With HSE06 ΔSCF on r²SCAN+rVV10 geometries, we obtain for an F atom (bonded to S; 2.4 Å above the adsorbate-free surface's top heavy atom; one of 2 alike) of intact adsorbed SF4 on HfO2(-111) (monoclinic, hydroxylated, 2.3 terminal OH nm⁻² + 2.3 bridging OH nm⁻²) (surface concentration Γ = 0.76 nm⁻²) (remark: not checked against measurements; partly dissociated, with a bond stretched by over 18%; at best metastable, as a reacted form is lower) a core-level F 1s binding-energy shift relative to F bonded to S in gaseous SF4, a mean over 2 such atoms of -0.92 eV.
With r²SCAN-D4/SMD//B3LYP-D4, we obtain for the oxidative attack of H2O2 on the Si–Ge bond of the SiF3–Ge(GeH3)3 cluster model of SiGe in water (3 extra explicit H2O, [etchant] = 1 M, multistep oxidation pathway) (remark: this method missed its lab check; the change with temperature is unreliable; ωB97M-V's barriers for Ge and SiGe are far above those from measured etch rates) a lg(k/s⁻¹) per bond from Eyring theory at 80 °C and c(etchant) = 1 mol/L of 7.3.
Calculations on the third intermediate in the aqueous cleavage of the Si-Si bond of SiF3-SiH2F (a cluster model of silicon) by F⁻ (3 further explicit waters, etchant at 1 mol/L, associative path; at this point: with the bond broken and a new group on the center) with ωB97M-V/SMD//B3LYP-D4 yield a net atomic charge of the silicon centre from intrinsic atomic orbitals of 2.08 e, an IAO partial charge of the leaving silicon atom of 0.27 e and a Wiberg bond index of the newly formed Si–O bond of 0.60.
With r²SCAN+rVV10, we obtain for cation-codoped polar orthorhombic Hf0.5Zr0.5O2 containing Ga (6.25% of cation sites) and P (6.25% of cation sites) (stress-free, Hf14Zr14Ga2P2O64 SQS supercell, one configuration) (remark: not checked against measurements) a mean electronic dielectric constant of 4.70.
With harmonic transition-state theory on rev-vdW-DF2, we obtain for the step Al(C2H5)3Cl* → Al(C2H5)2Cl* + C2H5* on the (001) surface of η2-CuAl (b < c < a) with Al/Cu termination (remark: this method missed its lab check on barriers) a lg(k_fwd/s⁻¹) at 200 °C of 7.3, a lg(k_fwd/s⁻¹) at 300 °C of 8.2, a lg(k_fwd/s⁻¹) at 400 °C of 8.8 and a log10 of the site-normalized backward rate constant in s⁻¹ at unit coverages, 300 °C of 1.5.
Calculations on the fourth transition state in the aqueous cleavage of the Si-O bond of SiF3-OZr(OH)3 (a cluster model of a silicate of Zr) by HF with H3O⁺ (3 further explicit waters, etchant at 1 mol/L, its parts already together, associative path; at this point: Si-O breaks and H transfer) with ωB97M-V/SMD//B3LYP-D4 yield a WBI of the Si–O bond to the leaving group of 0.10, a net atomic charge of the silicon centre from intrinsic atomic orbitals of 2.03 e and an IAO partial charge of the leaving oxygen atom of -0.78 e.
Calculations on Si_In–Mg_In in ZB InP (charge 0, Cs symmetry, local vibrational mode: the 12th highest of 12 found about its light atoms, in a phonon gap) with r2SCAN (remark: its lab check passed, but had no case like this; further local modes may be missing) yield a Δω_harm (²⁸Si→³⁰Si at defect Si) of -0.6 cm^-1 and a harmonic wavenumber shift Δν̃ of the ²⁶Mg-labelled defect relative to the ²⁴Mg defect of -2.3 cm^-1.
Calculations on a surface O atom (bonded to H, and to S of the adsorbate; accepting an H bond from O, donating an H bond to O; 0.7 Å above the adsorbate-free surface's top heavy atom) beside reacted atomic S (turned into HOS (with OH from the slab, on Si)) on SiO2(0001) (α-quartz, 9.7 geminal silanols/nm²) (surface concentration Γ = 0.70 nm⁻²) with r²SCAN on r²SCAN+rVV10 geometries (remark: other products may be lower) yield a net Bader charge of the oxygen atom in the ground state of -1.21 e and a Bader charge of O with the core hole (hole charge included) of -0.74 e.